- tetragonal Y₂MgPd₄Ge₃ in P-4m2: r2SCAN computed band gap Eg 0.00 eV
- hexagonal SrGaSn in P6₃/mmc: r2SCAN N(EF) 0.17 per eV per atom